Crystal & Symmetry & Method & Hole effective mass in the ab plane [m_e] \\
\hline
Cs₂ZrB₂O₆ & R3̄m & r2SCAN+rVV10 & 1.3 \\